| Formula | Symmetry | Theory | Result |
|---|---|---|---|
| Au5 K7 O16 Sb4 | P2 | GGA-PBEsol | E_f -1.2 eV/atom |
| In2Al5P3As4 | R3m | HSE | computed smallest direct gap 1.822 eV |